First-principles data

Compound, Symmetry, Theory, Remark, Alloy formation enthalpy from the Fm-3m parent compounds PbSe and CdSe [meV atom⁻¹]
CdPb₃Se₄, Pm-3m, PET-OMat-S (machine-learned potential), doubtful: the cell and its end members may not have kept one structure, 35.05